Computed values

BaRh2Sb2 (P4/nmm, No. 129); r²SCAN; n(Ba 5p) per atom summed over filled states: 6.0; mean energy of the filled barium 5p states measured from the Fermi level: -13.31 eV; n(Rh 4d) per atom summed over filled states: 8.6; mean energy of the filled rhodium 4d states measured from the Fermi level: -2.34 eV; n(Sb 5s) per atom summed over filled states: 1.6; mean energy of the filled antimony 5s states measured from the Fermi level: -9.83 eV